Calculations on Ti6ZnSn [Pm-3] with HSE06 hybrid DFT yield a calculated band-gap energy of 0.00 eV.

With DFT (PBEsol), we obtain for Cu2SnSeTe2 [Cmc2_1] (fixed Cu2GeSeTe2 cell) a calculated band-gap energy of 0.00 eV.